First-principles data

MgAl₂Ti₃O₁₀ (P1̄, #2) | r2SCAN meta-GGA (remark: without LO-TO splitting) | highest phonon wavenumber at q = 0 (without LO–TO splitting) 806 1/cm
NaTa₂CN₂ (P3̄m1, #164) | r2SCAN meta-GGA | average interband ε_2 from 800 to 2500 nm 4.8 | mean absorption cross section per unit volume of a small sphere in water at wavelengths from 700 to 1350 nm 5.9 μm² per μm³ | mean absorption cross section per unit volume of a small sphere in water at wavelengths from 400 to 700 nm 20.0 μm² per μm³
MgAgAs-type YAuPb | r2SCAN+rVV10 | bulk modulus 84 GPa
KSrHfWO₆ (F4̄3m, #216) | G₀W₀@r2SCAN | G0W0 band narrowing at the Fermi level (r2SCAN starting point) 12 % | occupied band width W_occ (G0W0 starting from r²SCAN) 0.53 eV | G0W0 quasiparticle weight at the Fermi level (r2SCAN starting point) 0.59
Ac₄GeS₃ (I4/mmm, #139) | r2SCAN meta-GGA | ω_p,mid/ω_p,max (principal values) 1 | fraction of incident solar radiation absorbed by a flat surface 60 % | visible light transmittance of a film 200 nm thick 0.00 % | plasmonic FOM (−Re ε/Im ε) at 555 nm 0.00 | optical reflectivity at a wavelength of 555 nm 25 % | reflectance contrast between polarisations at 555 nm 8 points
Sr3Ga2P4 (C2/c) | r2SCAN meta-GGA | volume 25 A^3/atom
hexagonal ZrO (P-62m) | r2SCAN meta-GGA | bulk modulus 211 GPa
Ca₂Pd₆C (Fm3̄m, #225) | r2SCAN meta-GGA | volume 16 A^3/atom
TiB₂O₅ (R3m, #160) | r2SCAN+U | volume 10 A^3/atom
CdBe₅Se₆ (R3, #146) | HSE06 hybrid DFT | magnetic moment per atom 0.0 μB/atom
HgZn₂Sb₃ (P2₁/c, #14) | HSE06 hybrid DFT | calculated smallest direct band-gap energy E_g,dir 0.59 eV
Mg₂Al₂S₅ (P3̄m1, #164) | G₀W₀@r2SCAN | calculated E_g^dir (G0W0+SOC) 3.98 eV | calculated offset of the smallest direct gap above the band gap in G0W0 with SOC 0.14 eV